DFT results

Calculations on the product complex of the gas-phase reaction SiCl3(CH2CH2CH3) + Si(NH2)4 → Si(NH2)3(NHSiCl2(CH2CH2CH3)) + HCl (singlet; second reactant: a molecular model of an amino group; surface modeled: silicon nitride) with PW6B95-D3(BJ)//ωB97X-D3(BJ) (remark: not checked against measurements) yield a H(298 K) − ΣH(free reactants, 298 K) of -25.3 kJ mol⁻¹. With harmonic transition-state theory on r2SCAN+rVV10//rev-vdW-DF2, we obtain for *Rh(CH2CHCH2)2 → *Rh(CH2CHCH2)(CH2CHCH) + *H over Rh(111) (remark: the same calculation in rev-vdW-DF2 missed its lab check on barriers; the slab's lower magnetic state isn't used) a base-10 logarithm of the forward reaction rate constant in s⁻¹ at 200 °C of 10.7, a base-10 logarithm of the forward reaction rate constant in s⁻¹ at 300 °C of 11.0, a base-10 logarithm of the forward reaction rate constant in s⁻¹ at 400 °C of 11.3 and a log10 of the reverse rate coefficient in s⁻¹ per surface site at 300 °C, for unit coverages of the reacting species of 5.1. With rev-vdW-DF2//r2SCAN+rVV10, we obtain for Al(iBu)3 adsorbed on hydroxylated α-Al2O3(0001), with 15.3 bridging OH per nm² (coverage 0.73 per nm², intact) (remark: not checked against measurements) an adsorption energy, defined as E(adsorbate/surface) − E(surface) − E(free adsorbate) of -1.59 eV. Calculations on Si,C-codoped wurtzite Al0.75Sc0.25N with 2.08% of the cation sites occupied by Si and 2.08% of the anion sites by C (stress-free, one quasi-random Al35Sc12SiCN47 cell) with r2SCAN meta-GGA (remark: not checked against measurements) yield a unit-cell dimension a of 3.224 Å and a lattice constant c of 5.008 Å. With scalar-relativistic r2SCAN, we obtain for the iron–lead neutral-atom pair in isolation (lowest electronic state found, the interaction energy over the bare nuclei's repulsion) (remark: not checked against measurements; lacks spin-orbit coupling, which matters here) a φ(r = 1 Å) of 0.00617, a φ(r = 1.1 Å) of 0.00443, a φ(r = 1.2 Å) of 0.00316, a φ(r = 1.3 Å) of 0.00223, a φ(r = 1.4 Å) of 0.00156 and a φ(r = 1.5 Å) of 0.00106. Calculations on Ga-doped m-Hf0.5Zr0.5O2 (P21/c), 18.8 cat% Ga, with 4.69% compensating O vacancies (stress-free, one quasi-random Hf13Zr13Ga6O61 cell) with HSE06 hybrid DFT (remark: the cell is held, and may deform if free) yield a direction-averaged clamped-strain static permittivity of 17.2, an ε_min^S (static, smallest principal value) of 15.7, an intermediate principal component of the static permittivity tensor (clamped) of 17.7 and a greatest principal value of the static relative permittivity tensor at zero strain change of 18.3. Calculations on an O atom (of a hydroxyl; neighbours Ga at 1.94 Å (which has 5 O), Zn at 2.03 Å (4 O); H at 0.968 Å; 0.97 Å from the defect) at interstitial H (charge +1; as a hydroxyl; nearest metals Ga at 2.5 Å, Zn at 2.5 Å, Zn at 2.6 Å, Zn at 2.7 Å and In at 2.8 Å) in amorphous In-Ga-Zn-O (In:Ga:Zn = 1:1:4) with r2SCAN ΔSCF (remark: a learned potential made the glass; without the cell's charged background, about 0.2 eV higher per unit of positive charge) yield a XPS chemical shift ΔEb of the O 1s level relative to its mean in the defect-free film of 1.76 eV. Calculations on F on O's site next to interstitial H in HfZrO4 (Pc) (polar orthorhombic phase, Hf and Zr in alternate (001) planes, charge +1, spin 1/2, on the O site with 1 Hf and 2 Zr at a mean 2.11 Å, about C1 symmetry, nucleus: F with 2 Zr at 2.20 to 2.30 Å, 1 Hf at 2.25 Å and 1 O at 2.46 Å, part of the defect, 2.2 Å from the atom with the most spin) with r2SCAN on HSE06 geometries (remark: this charge is never the stable one) yield a N↑ − N↓ in the atom's Voronoi cell of 0.015 electrons. Calculations on the second transition state in the aqueous cleavage of the Si-C bond of Si(CH2SiH3)F2-CH2SiH3 (a cluster model of SiC or SiCO) by OH⁻ (3 further explicit waters, etchant at 1 mol/L, associative path; at this point: Si-C breaks and H transfer) with B3LYP-D4/C-PCM yield a Si(central)–C(leaving) bond length of 2.692 Å and an unsigned wavenumber of the imaginary mode of 361 cm-1. With r2SCAN + spin-orbit coupling + Boltzmann transport with a constant mean free path, we obtain for tetragonal BaIrGe3 (No. 107) (r2SCAN structure) (remark: not checked against measurements) a transverse orbital magnetoresistance Δρ/ρ at Bλ = 100 T nm (averaged over three axes) of 0.67 %, a transverse orbital magnetoresistance Δρ/ρ at Bλ = 1000 T nm (averaged over three axes) of 27 %, a three-axis-averaged longitudinal orbital magnetoresistance at Bλ = 100 T·nm of 0.29 % and a three-axis-averaged longitudinal orbital magnetoresistance at Bλ = 1000 T·nm of 9.6 %. Calculations on the gas-phase reaction GaMe2(NHMe) → GaHMe2 + HN=CH2 with ωB97M-V//PBE0-D3(BJ) (remark: not checked against measurements) yield a ΔH^‡(298 K), single step of 163.7 kJ mol⁻¹, a single-step Gibbs free energy barrier at 298 K and 1 bar of 168 kJ mol⁻¹, a single-step Gibbs free energy barrier at 500 K and 1 bar of 170 kJ mol⁻¹ and a single-step Gibbs free energy barrier at 700 K and 1 bar of 172 kJ mol⁻¹. With one-shot HSE06 on r2SCAN+rVV10 orbitals and geometries, we obtain for a free-standing (111) film of 5 cation layers cut from monoclinic (P21/c) ZrO2 (at -3% biaxial strain, bare) (remark: not checked against measurements; the k-mesh can miss a band edge) an electron affinity (EA) based on the bulk conduction band edge, averaged over the top and bottom surfaces of 2.55 eV. With binary-encounter-Bethe (BEB) theory on Hartree-Fock orbitals with an ωB97M-V threshold, we obtain for gaseous P(vinyl) (name: vinylphosphorus) (remark: not checked against measurements) a total electron-impact ionization cross section at 10 eV of 0.116 Å², a total electron-impact ionization cross section at 12 eV of 0.762 Å², a total electron-impact ionization cross section at 15 eV of 1.97 Å², a total electron-impact ionization cross section at 20 eV of 3.82 Å², a total electron-impact ionization cross section at 30 eV of 6.42 Å² and a total electron-impact ionization cross section at 50 eV of 8.29 Å². Calculations on CsCl-type NiAl(110) with one adsorbed F atom per cell (93 Å² surface cell) with PBEsol + Boltzmann transport (remark: the same calculation in r2SCAN missed its lab check on pure metals) yield a complement of the specularity parameter, 1 - p (0 for specular scattering) of 0.247, a one surface's contribution to (ρ − ρ0)d in a thick film, averaged over all current directions of 3.40 μΩ cm nm, a (ρ_film − ρ0)·t/2 for a thick film with two identical surfaces, j ∥ [001] of 2.85 μΩ cm nm, a (ρ_film − ρ0)·t/2 for a thick film with two identical surfaces, j ∥ [1-10] of 3.94 μΩ cm nm, a per-defect diffuse scattering cross section of 5.1 Å² and a surface-defect resistivity increase times thickness, referred to the clean surface, per 1 nm⁻² of defects of 0.70 μΩ cm nm. With r2SCAN meta-GGA, we obtain for an In atom (neighbours O at 2.06, 2.07, 2.08 and 2.10 Å; nearest metal Zn at 3.01 Å; 3.78 Å from the defect) at an O vacancy holding one H (charge 0; as H on metal; the missing O was bonded to 1 Ga and 3 Zn; nearest metals Ga at 1.6 Å, Zn at 1.8 Å, Zn at 2.2 Å, Zn at 3.7 Å and Zn at 3.8 Å) in low-density a-InGaZnO4 (ρ = 4.75 g/cm³) (remark: not checked against measurements; a learned potential made the glass; this method's Ga and In couplings were 30 to 70% too small in two measured radicals; the isotropic part lacks core polarization; this form is never the stable one in HSE06) an isotropic ¹¹⁵In HFCC of 201 MHz, an A_min(¹¹⁵In) (hyperfine principal value of smallest magnitude) of 197 MHz, an intermediate-magnitude principal value of the ¹¹⁵In hyperfine tensor of 197 MHz and a ¹¹⁵In A-tensor principal value (largest by absolute value) of 208 MHz. Calculations on monolayer GeSe (SnS type) (in a form with no polar shift, on its own relaxed lattice) with r2SCAN meta-GGA (remark: not checked against measurements; the gap closes away from the polar form, so it's sensitive to the k-mesh) yield an energy relative to the polar phase of 177.35 meV per 4-atom cell. Calculations on the reaction CH2NH2* → CH2* + NH2* on Si-terminated HfSi(210) (axes b < c < a) with r2SCAN+rVV10//rev-vdW-DF2 (remark: not checked against measurements) yield a reaction energy at infinite separation of the adsorbed species of -0.84 eV. Calculations on a Ga atom (bonded to 4 O at 1.81 to 1.94 Å) in amorphous In-Ga-Zn-O (In:Ga:Zn = 1:4:1) (defect-free, quenched sample 1) with HSE06 on r2SCAN geometries (remark: such values missed their lab check; a learned potential made the glass) yield a C_Q(⁷¹Ga) of 27.1 MHz. Calculations on the point defect F_Se in 2H-tungsten(IV) selenide with HSE06 hybrid DFT (remark: a charge may not be stable; this method missed its lab check) yield a charge-state transition level (0/-) referenced to the VBM of 1.41 eV and a charge-state transition level (0/-) under the CBM of 0.11 eV. With rev-vdW-DF2//r2SCAN+rVV10, we obtain for the reaction Si-H* + Ir(acac)3 → Si-Ir(acac)2* + Hacac (ligand exchange on a hydrogen-ended surface) on Si(100)-(2×1):H, one H per surface dimer atom (1.18 nm² cell) (remark: not checked against measurements; crowded by its periodic images) a surface reaction barrier from the adsorbed reactant, E_act of 1.84 eV, a barrier for the back reaction of the adsorbed products of 1.39 eV and an overall reaction barrier, maximum energy rise from any state to a subsequent state, including product desorption of 1.84 eV. Calculations on the point defect Cr_Sc in cubic scandium sesquioxide (on the 8a site with 6 O neighbours at a mean 2.12 Å) with r2SCAN with HSE06 band edges (remark: less sure for a partly filled d or f shell; the carriers may be the host's own; a charge may not be stable; the host's gap may be too narrow; this method missed its lab check) yield a charge-state transition level (3+/2+) referenced to the VBM of 0.48 eV and a charge-state transition level (3+/2+) under the CBM of 5.21 eV. Calculations on tetragonal Ca4In2N (No. 141) (r2SCAN structure) with LAK + Boltzmann transport with a constant mean free path (remark: the same calculation in r2SCAN missed its lab check; so anisotropic that a polycrystal's value can lie far from the mean) yield a 1/(e·abs(mean RH)) at 295 K of 0.477 ×10²² cm⁻³ and a Hall mobility μH at 295 K per nanometer of mean free path of 3.62 cm²/Vs. Calculations on an ordered monolayer of the thiol C12H26S (R-SH → RS* + ½ H2, R = dodecyl) on clean Mo(110) single-crystal surface (4.77 molecules per nm², 1 per cell) with BEEF-vdW on rev-vdW-DF2 geometries (remark: this kind of calculation missed its lab check; such changes were mostly too negative) yield a work-function modification Δϕ due to the coating of -1.86 eV. Calculations on SiHI on the Co/Si-terminated (110) surface of CoSi2 with rev-vdW-DF2 (remark: this method missed its lab check) yield a reaction energy to form it from the gases SiH4, HI and H2 of -1.69 eV. Calculations on gaseous IrBr2⁻ (triplet, anion of: iridium dibromide) with ωB97X-D3(BJ) yield an Ir(center)–Br(ligand) distance of 2.403 Å and a bond angle ∠(Br–Ir–Br) of 180 deg. With CCSD(T)//ωB97X-D3(BJ), we obtain for the gas-phase DEA reaction RuFCl3 + e⁻ → RuCl3 + F⁻ (remark: not checked against measurements; some of this molecule's thresholds have a large triples correction; a ground state's spin is unsure) a thermodynamic threshold energy at 0 K of -0.16 eV. Calculations on hexagonal LaPt2B (No. 180) (r2SCAN structure) with r2SCAN meta-GGA yield a (ρ₀λ)_a, constant mean free path of 35.7 ×10⁻¹⁶ Ω m², a ρλ along the c axis at constant λ of 22.1 ×10⁻¹⁶ Ω m² and a ρ·λ (constant-MFP model, with ρ taken as 3/Tr σ) of 29.6 ×10⁻¹⁶ Ω m². Calculations on the nickel–selenium neutral-atom pair in isolation (lowest electronic state found, relative to the separate atoms) with scalar-relativistic MP2 (remark: not checked against measurements; less sure, as one determinant describes the pair poorly) yield an interaction energy ΔE_int at 1.8 Å of -1.779 eV and an interaction energy ΔE_int at 2 Å of -2.793 eV. With DFT (PBEsol), we obtain for a vacancy on the B sublattice of zinc-blende boron nitride (charge -3) (remark: a lower structure may have been missed; this charge state may not be the stable one) a distance from the vacancy site to its 4 nearest N neighbors of 1.69 Å. With ωB97X-D3(BJ), we obtain for the transition state for gas-phase ligand exchange between WF6 and SiH(CH3)3 to give WHF5 and SiF(CH3)3 (singlet path) a length of the forming Si–F bond of 1.96 Å and a Mayer bond order between the bond-forming Si and F atoms of 0.43. Calculations on gaseous Ge(SiH3) (name: (silyl)germanium) with ωB97M-V//ωB97X-D3(BJ) yield a Ge 4p character of the vertically ionized orbital of 91 %, a H 1s character of the vertically ionized orbital of 5 % and a √⟨r²⟩ of the orbital emptied upon vertical ionization of 1.8 Å. With r2SCAN+rVV10, we obtain for one V atom on free-standing monolayer 1H-WSe2 with one Se vacancy in the upper face (at the transition state for passing through) a height relative to the layer mid-plane (negative below) of 0.60 Å, a Bader partial charge of vanadium of 0.97 e, a Hirshfeld atomic spin moment, V of 0.56 Bohr magnetons, a total magnetization of 1 Bohr magnetons, a closest V–W distance of 2.38 Å and a closest V–Se distance of 2.47 Å.